rev-vdW-DF2 gives the band of the torsion of OH bonded to Si (mixed with the symmetric N-C stretch of CH3 bonded to N; the 2nd highest in wavenumber of 3 such; one mode per cell) at the reacting site after the step O-H* + SiMe2(NMe2)2 → O-SiMe(NMe2)2* + CH4 on α-cristobalite SiO2(101) with 4.9 single silanols per nm² (1.6 nm² cell) (remark: such values missed their lab check in r2SCAN+rVV10; the product may have lower forms) a harmonic vibrational frequency of 923 cm⁻¹.
r²SCAN gives N on Ga's site in wurtzite GaN (space group P63mc) (charge +1, C3v symmetry, local vibrational mode: the 2nd highest of 5, mainly a stretch of N-N, degenerate, in a phonon gap) (remark: its lab check passed, but had no case like this) a harmonic frequency of 512 cm⁻¹, a harmonic wavenumber after ¹⁴N → ¹⁵N isotopic substitution at the defect N atom of 509 cm⁻¹ and a vibrational frequency in the harmonic approximation with an N at 1.51 Å from the defect's N labeled as ¹⁵N rather than ¹⁴N of 506 cm⁻¹.
PBEsol predicts that the band of the O-H stretch of OH bonded to Hf (3 modes per cell) at the reacting site before the step O-H* + HfI4 → O-HfI3* + HI on hydroxylated m-HfO$_2$($\bar{1}$11) with 2.3 terminal and 2.3 bridging OH groups per nm² (cell area 1.3 nm²) (remark: such values missed their lab check in r2SCAN+rVV10) has an intensity-weighted ⟨ν̃_harm⟩ of 3704 cm⁻¹.
r²SCAN predicts that C on O's site in β-Ga2O3 (space group C2/m) (charge +4, at a 4-fold site of Ga and a 3-fold site of O, C1 symmetry, local vibrational mode: the highest of 3 found about its light atoms) (remark: its lab check passed, but had no case like this; further local modes may be missing) has a harmonic frequency of 1460 cm⁻¹, a vibrational wavenumber in the harmonic approximation using a cell with 80 sites and a single k point of 1400 cm⁻¹, an ω$_{harm}$ (¹²C → ¹³C at the defect's C) of 1418 cm⁻¹ and a harmonic wavenumber after ¹⁶O → ¹⁸O isotopic substitution of one oxygen atom 1.28 Å from the defect's carbon of 1447 cm⁻¹.
r2SCAN+rVV10 gives the band of the antisymmetric Mo-O stretch of O bonded to Mo and Zn (one mode per cell) at the reacting site after the step O-H* + MoO2Cl2 → O-MoO2Cl* + HCl on hydroxylated wurtzite ZnO(0001), with 5.6 bridging OH per nm² (1.1 nm² cell) (remark: such values missed their lab check in r2SCAN+rVV10; the slab has an unscreened polarization field; the product may have lower forms) a harmonic vibrational frequency of 821 cm⁻¹ and a harmonic vibrational frequency upon H-to-D isotopic substitution of 823 cm⁻¹.
ωB97X-D3(BJ) gives gaseous NiOF⁺ (quintet, cation of: fluorooxonickel) (remark: a ground state's spin is unsure) a harmonic wave number ν̃ of vibration 1 of 3 in order of increasing energy of 113 cm⁻¹, a harmonic wave number ν̃ of vibration 2 of 3 in order of increasing energy of 356 cm⁻¹ and a harmonic wave number ν̃ of vibration 3 of 3 in order of increasing energy of 764 cm⁻¹.
PBEsol predicts that the band of the O-H stretch of hydrogen-bonded OH bonded to two Al (one mode per cell) at the reacting site after the step O-H* + O-HfCl3* → (O)2HfCl2* + HCl (earlier: HfCl4 binds at O-H and loses Cl as HCl) on OH-terminated α-Al$_2$O$_3$(0001) with 15.3 bridging OH nm⁻² (cell area 1.4 nm²) (remark: such values missed their lab check in r2SCAN+rVV10; the product may have lower forms) has a harmonic vibrational frequency of 3499 cm⁻¹.
r2SCAN+rVV10 gives the band of the Si-H stretch of SiH bonded to Ge and two Si (one mode per cell) at the reacting site after the step SiH4(g) → SiH3* + H* (at the two atoms of one dimer (bare Si and bare Ge)) on otherwise H-covered Si(001)-2×1 (2.4 nm² cell) (remark: the product may have lower forms) a harmonic vibrational frequency of 2154 cm⁻¹, a Morse estimate of the anharmonic vibrational wave number of 2073 cm⁻¹ and a harmonic vibrational frequency upon H-to-D isotopic substitution of 1549 cm⁻¹.
rev-vdW-DF2 gives the band of the symmetric Si-H stretch of SiH3 bonded to Ge (2 modes per cell) at the reacting site after the step Si2H6(g) → SiH3* + SiH3* (at the two atoms of one dimer (bare Ge and bare Ge)) on (001) face of germanium (2×1 structure, rest of the surface covered with H) (cell area 2.6 nm²) (remark: the product may have lower forms) an intensity-weighted ⟨ν̃_harm⟩ of 2125 cm⁻¹.
ωB97X-D3(BJ) predicts that gaseous VO2F⁺ (doublet, cation of: fluorodioxovanadium) has a harmonic wave number ν̃ of vibration 1 of 6 in order of increasing energy of 193 cm⁻¹, a harmonic wave number ν̃ of vibration 2 of 6 in order of increasing energy of 255 cm⁻¹, a harmonic wave number ν̃ of vibration 3 of 6 in order of increasing energy of 278 cm⁻¹, a harmonic wave number ν̃ of vibration 4 of 6 in order of increasing energy of 639 cm⁻¹, a harmonic wave number ν̃ of vibration 5 of 6 in order of increasing energy of 861 cm⁻¹ and a harmonic wave number ν̃ of vibration 6 of 6 in order of increasing energy of 1090 cm⁻¹.
PBEsol at r2SCAN's lattice predicts that a complex of a Li substitutional on Zn and H in an interstitial position in ZnGaInO$_4$ (space group P2/m, #10) (Ga and Zn ordered in rows, charge 0, C1 symmetry, local vibrational mode: the highest of 3, mainly a stretch of O-H) (remark: rough, as the stretch pulls hard on its neighbours) has a harmonic frequency of 2715 cm⁻¹.
PBEsol predicts that the band of the C-H stretch of CH3 bonded to Al and Si (one mode per cell) at the reacting site after the step SiMe3(NMe2) → SiMe3* + NMe2* on bare AlN(10-10) (cell area 0.9 nm²) (remark: the product may have lower forms) has a harmonic vibrational frequency of 2989 cm⁻¹.
ωB97X-D3(BJ) gives gaseous SiHI⁻ (doublet, anion of: iodosilylene) a harmonic wave number ν̃ of vibration 1 of 3 in order of increasing energy of 270 cm⁻¹, a harmonic wave number ν̃ of vibration 2 of 3 in order of increasing energy of 687 cm⁻¹ and a harmonic wave number ν̃ of vibration 3 of 3 in order of increasing energy of 1956 cm⁻¹.
PBEsol gives the band of the Si-H stretch of SiH bonded to three C (the higher in wavenumber of 2 such; 2 modes per cell) at the reacting site before the step SiH4(g) → SiH3* + H* (at two bonded surface atoms (bare Si and bare C)) on H-terminated 4H-SiC(11$\bar{2}$0) (apart from the reaction site) (cell area 1.1 nm²) an intensity-weighted ⟨ν̃_harm⟩ of 2127 cm⁻¹.
r²SCAN predicts that P on In's site in zinc-blende InP (space group F-43m) (charge +2, Td symmetry, local vibrational mode: the 2nd highest of 2 found about its light atoms, mostly of atoms other than the defect's P, 3-fold degenerate, in a phonon gap) (remark: its lab check passed, but had no case like this; further local modes may be missing) has a harmonic frequency of 258 cm⁻¹ and a vibrational wavenumber in the harmonic approximation using a cell with 64 sites and a single k point of 257 cm⁻¹.
PBEsol gives the band of the antisymmetric N-H stretch of NH2 bonded to Mo (one mode per cell) at the reacting site after the step N-MoCl4* + NH3 → N-MoCl3(NH2)* + HCl (earlier: MoCl5 binds at N-H and loses Cl as HCl; one surface proton had also moved) on β-Si$_3$N$_4$(0001) functionalized with NH$_2$ at 6.0/nm² and NH at 6.0/nm² (cell area 1.5 nm²) (remark: such values missed their lab check in r2SCAN+rVV10; the product may have lower forms) a harmonic vibrational frequency of 3488 cm⁻¹.
HSE06 at r2SCAN's lattice predicts that interstitial O next to interstitial O in bixbyite In2O3 (space group Ia-3) (charge 0, C1 symmetry, local vibrational mode: the 2nd highest of 2, mainly a stretch of O-O) (remark: its lab check passed, but had no case like this) has a harmonic frequency of 1005 cm⁻¹.
HSE06 predicts that H in an interstitial position in molybdenite (MoS$_2$) (space group P6$_3$/mmc, #194) (2H polytype, at the measured lattice, charge 0, Cs symmetry, local vibrational mode: the 3rd highest of 3, a bend or wag of H across its bond to S) has a harmonic frequency of 566 cm⁻¹.
ωB97X-D3(BJ) predicts that gaseous C2H (name: ethynyl radical) has a harmonic wave number ν̃ of vibration 1 of 4 in order of increasing energy of 503 cm⁻¹, a harmonic wave number ν̃ of vibration 2 of 4 in order of increasing energy of 504 cm⁻¹, a harmonic wave number ν̃ of vibration 3 of 4 in order of increasing energy of 2124 cm⁻¹ and a harmonic wave number ν̃ of vibration 4 of 4 in order of increasing energy of 3466 cm⁻¹.
PBEsol predicts that the band of the O-H stretch of OH bonded to Hf and Zr (one mode per cell) at the reacting site after the step O-H* + HfCl4 → O-HfCl3* + HCl on hydroxylated monoclinic ZrO$_2$($\bar{1}$11) (bridging OH density 4.5 nm⁻²) (cell area 1.3 nm²) (remark: such values missed their lab check in r2SCAN+rVV10; the product may have lower forms) has a harmonic vibrational frequency of 3676 cm⁻¹.
ωB97X-D3(BJ) predicts that gaseous TiBr3⁺ (singlet, cation of: titanium tribromide) has a harmonic wave number ν̃ of vibration 1 of 6 in order of increasing energy of 80 cm⁻¹, a harmonic wave number ν̃ of vibration 2 of 6 in order of increasing energy of 86 cm⁻¹, a harmonic wave number ν̃ of vibration 3 of 6 in order of increasing energy of 87 cm⁻¹, a harmonic wave number ν̃ of vibration 4 of 6 in order of increasing energy of 331 cm⁻¹, a harmonic wave number ν̃ of vibration 5 of 6 in order of increasing energy of 472 cm⁻¹ and a harmonic wave number ν̃ of vibration 6 of 6 in order of increasing energy of 472 cm⁻¹.